According to r²SCAN, an O atom (bonded to 1 Ga and 2 Zn; 3.25 Å from the defect) at an O vacancy (charge +2; the missing O was bonded to 1 In, 1 Ga and 1 Zn; nearest metals In at 2.2 Å, Ga at 2.4 Å, Zn at 2.7 Å, Zn at 2.8 Å and In at 3.2 Å) in InGaZnO₄ with an amorphous structure (remark: not checked against measurements; a learned potential made the glass; without the cell's charged background, about 0.2 eV higher per unit of positive charge; with the core hole its sign may differ) has an initial-state O 1s binding-energy shift (relative to its element's mean in the defect-free film) of 0.06 eV and an initial-state O 1s binding-energy shift (relative to the same atom without the defect) of 0.15 eV.